formula; case; method; remark; initial-state O 1s core-level binding energy shift relative to the O average in the defect-free film [eV]; initial-state O 1s core-level shift (CLS) from the same atom's binding energy in the pristine structure [eV]
amorphous InGaZnO4 of low density (5.53 g/cm³); "O atom (bonded to 1 In, 2 Ga and 1 Zn; 3.29 Å from the defect) at an O vacancy (charge 0; the missing O was bonded to 2 In, 1 Ga and 1 Zn; nearest metals Zn at 1.5 Å, Ga at 1.6 Å, In at 2.3 Å, In at 2.6 Å and Zn at 3.8 Å)"; r²SCAN; "not checked against measurements; a learned potential made the glass; with the core hole its sign may differ"; -0.02; -0.20